First-principles data

orthorhombic Ce1 Cs1 Se4 Si1 [P212121] | r2SCAN+rVV10 | number of electrons in occupied 4p states per Se atom: 4.6 | occupied Se 4p band centre relative to the VBM: -2.79 eV
tetragonal Ca2 F1 In1 O3 [P4/nmm] | r²SCAN | number of electrons in occupied 5s states per In atom: 0.5 | occupied In 5s band centre relative to the VBM: -5.46 eV | number of electrons in occupied 5p states per In atom: 0.7 | occupied In 5p band centre relative to the VBM: -3.51 eV | number of electrons in occupied 2p states per O atom: 5.2 | occupied O 2p band centre relative to the VBM: -2.08 eV
tetragonal Cd1 In2 Po4 [I-4] | r2SCAN+rVV10 | number of electrons in occupied 6p states per Po atom: 4.4 | occupied Po 6p band centre relative to the VBM: -2.16 eV
triclinic C8H6Cl2O2 [P-1] | r2SCAN+rVV10 | number of electrons in occupied 3p states per Cl atom: 5.0 | occupied Cl 3p band centre relative to the VBM: -2.84 eV
monoclinic Co3 Ga1 Sn5 [C2/m] | r²SCAN | number of electrons in occupied 3d states per Co atom: 8.0 | occupied Co 3d band centre relative to E_F: -1.77 eV | number of electrons in occupied 4s states per Ga atom: 1.4 | occupied Ga 4s band centre relative to E_F: -5.59 eV | number of electrons in occupied 4p states per Ga atom: 2.0 | occupied Ga 4p band centre relative to E_F: -3.01 eV
tetragonal Al1 Ga1 Pd4 Sc2 [P4/mmm] | r²SCAN | number of electrons in occupied 3d states per Sc atom: 1.7 | occupied Sc 3d band centre relative to E_F: -2.79 eV | number of electrons in occupied 4d states per Pd atom: 9.3 | occupied Pd 4d band centre relative to E_F: -3.64 eV | number of electrons in occupied 4s states per Ga atom: 1.2 | occupied Ga 4s band centre relative to E_F: -6.85 eV
orthorhombic Eu2 I2 O1 [Ibam] | r2SCAN+rVV10 | number of electrons in occupied 5p states per I atom: 5.2 | occupied I 5p band centre relative to E_F: -4.84 eV
triclinic Ag2 O11 Te4 [P-1] | r²SCAN | number of electrons in occupied 4d states per Ag atom: 9.9 | occupied Ag 4d band centre relative to the VBM: -1.20 eV | number of electrons in occupied 5s states per Te atom: 1.1 | occupied Te 5s band centre relative to the VBM: -9.37 eV | number of electrons in occupied 5p states per Te atom: 1.5 | occupied Te 5p band centre relative to the VBM: -5.76 eV
rhombohedral Ag3 Ca4 [R-3m] | r²SCAN | number of electrons in occupied 4d states per Ag atom: 9.9 | occupied Ag 4d band centre relative to E_F: -5.14 eV
orthorhombic Al1 As2 Li3 [Ibam] | r²SCAN | number of electrons in occupied 3p states per Al atom: 2.0 | number of electrons in occupied 4s states per As atom: 1.6 | occupied As 4s band centre relative to the VBM: -10.06 eV | number of electrons in occupied 4p states per As atom: 4.4 | occupied As 4p band centre relative to the VBM: -2.02 eV
rhombohedral Bi1 Ga1 Sn1 Te1 [R3m] | r2SCAN+rVV10 | number of electrons in occupied 5p states per Te atom: 4.2 | occupied Te 5p band centre relative to E_F: -3.34 eV
tetragonal Pd6 Ta1 Te1 [P4/mmm] | r²SCAN | number of electrons in occupied 5p states per Te atom: 4.1 | occupied Te 5p band centre relative to E_F: -4.39 eV
La2Rh3Ir2B4 [Fmmm] | r²SCAN | number of electrons in occupied 5d states per La atom: 2.0 | occupied La 5d band centre relative to E_F: -3.35 eV | number of electrons in occupied 4f states per La atom: 0.2 | occupied La 4f band centre relative to E_F: -2.50 eV | number of electrons in occupied 4d states per Rh atom: 8.1 | occupied Rh 4d band centre relative to E_F: -3.38 eV
orthorhombic Ag1 Ca6 Pd2 [Immm] | r²SCAN | number of electrons in occupied 4d states per Pd atom: 9.7 | occupied Pd 4d band centre relative to E_F: -3.01 eV | number of electrons in occupied 4d states per Ag atom: 9.9 | occupied Ag 4d band centre relative to E_F: -4.75 eV
BaCo2Si2 [I4/mmm] | r²SCAN | number of electrons in occupied 5p states per Ba atom: 6.0 | occupied Ba 5p band centre relative to E_F: -13.55 eV | number of electrons in occupied 3d states per Co atom: 8.1 | occupied Co 3d band centre relative to E_F: -2.04 eV | number of electrons in occupied 3p states per Si atom: 3.2 | occupied Si 3p band centre relative to E_F: -3.10 eV
CoP3O9 [P212121] | r2SCAN+U | number of electrons in occupied 3d states per Co atom: 6.7 | occupied Co 3d band centre relative to the VBM: -4.65 eV | number of electrons in occupied 3p states per P atom: 1.1 | occupied P 3p band centre relative to the VBM: -5.73 eV | number of electrons in occupied 2p states per O atom: 5.0 | occupied O 2p band centre relative to the VBM: -2.93 eV
Co3PtTe8 [C2/m] | r2SCAN+rVV10 | number of electrons in occupied 3d states per Co atom: 8.0 | occupied Co 3d band centre relative to E_F: -1.62 eV | number of electrons in occupied 5d states per Pt atom: 8.9 | occupied Pt 5d band centre relative to E_F: -4.11 eV | number of electrons in occupied 5s states per Te atom: 1.9 | occupied Te 5s band centre relative to E_F: -11.58 eV
orthorhombic Ca2 Cl3 Ge1 La1 S4 [Cmc21] | r²SCAN | number of electrons in occupied 3p states per S atom: 4.8 | occupied S 3p band centre relative to the VBM: -1.56 eV | number of electrons in occupied 3p states per Cl atom: 5.6 | occupied Cl 3p band centre relative to the VBM: -2.71 eV
cubic Ag1 Al1 Au1 Sc1 [F-43m] | r²SCAN | number of electrons in occupied 3d states per Sc atom: 2.0 | occupied Sc 3d band centre relative to E_F: -2.39 eV | number of electrons in occupied 4d states per Ag atom: 9.8 | occupied Ag 4d band centre relative to E_F: -5.55 eV | number of electrons in occupied 5d states per Au atom: 9.6 | occupied Au 5d band centre relative to E_F: -5.33 eV
cubic H1 In2 Pt6 [Fm-3m] | r²SCAN | number of electrons in occupied 1s states per H atom: 1.1 | occupied H 1s band centre relative to E_F: -8.19 eV
tetragonal Cu1 La2 Ni2 [P4/mbm] | r²SCAN | number of electrons in occupied 3d states per Cu atom: 9.7 | occupied Cu 3d band centre relative to E_F: -2.69 eV
triclinic Cu1 Fe3 Mn2 O24 P6 [P1] | r2SCAN+U | number of electrons in occupied 3p states per P atom: 1.0 | occupied P 3p band centre relative to the VBM: -5.29 eV | number of electrons in occupied 2p states per O atom: 5.1 | occupied O 2p band centre relative to the VBM: -3.13 eV
orthorhombic Ca1 Cu1 Ir1 La1 [Amm2] | r²SCAN | number of electrons in occupied 3d states per Cu atom: 9.8 | occupied Cu 3d band centre relative to E_F: -3.17 eV
orthorhombic As2 Se1 Zn4 [Cmcm] | r²SCAN | number of electrons in occupied 4p states per Se atom: 5.1 | occupied Se 4p band centre relative to the VBM: -3.33 eV